When a surface O atom (bonded to 2 H and 2 La; donating 2 H bonds to O; 0.2 Å above the adsorbate-free surface's top heavy atom) beside reacted SiH2I2 (split into H2ISi (on O) and I (on La)) on hydroxylated hexagonal La2O3(0001), with 10.0 OH per nm² (coverage 0.83 per nm²) is calculated with r2SCAN ΔSCF on r2SCAN+rVV10 geometries (remark: its lab check passed, but had no case like this; one of several forms of this termination; the surface is metastable, as it has a lower form; the substrate's O line converged slowly; other products may be lower), the ΔBE_initial(O 1s) vs. substrate peak is 2.16 eV.
When an O atom (bonded to 2 Si at 1.65 to 1.66 Å with an angle of 144°; 5.8 Å from the defect's centre; 0.1 Å into the Si0.75Ge0.25 from the Si0.75Ge0.25/SiO2 interface at the channel's upper face) at interstitial H (charge 0; spin moment 1 μB; 1.4 Å into the amorphous SiO2 from the Si0.75Ge0.25/SiO2 interface at the channel's upper face) in a stack of HfO2/SiO2 on Si0.75Ge0.25(001) strained to Si is calculated with PBEsol ΔSCF on HSE06 geometries (remark: atoms' shifts narrowly missed their lab check; one small model of the interface; the alloy is an ordered stand-in; includes this model's interface dipole), the ΔEIS(O 1s) relative to the mean line in defect-free amorphous SiO₂ on the channel's upper face is 0.06 eV and the screening contribution to the O 1s CLS vs. the mean line in defect-free amorphous SiO₂ on the upper face of the channel is -1.09 eV.
We ran r2SCAN ΔSCF on r2SCAN+rVV10 geometries on an O atom (bonded to C, and to Hf of the surface; accepting an H bond from N) of intact adsorbed HCOOH on aminated m-HfO₂(001) (3.8 μ-NH₂ nm⁻², 3.8 μ-OH nm⁻²) (surface coverage 0.95 nm⁻²) (remark: its lab check passed, but had no case like this; the surface is metastable, as it has a lower form; at best metastable, as a reacted form is lower) and found that its ΔBE_initial(O 1s) vs. substrate peak is 1.68 eV.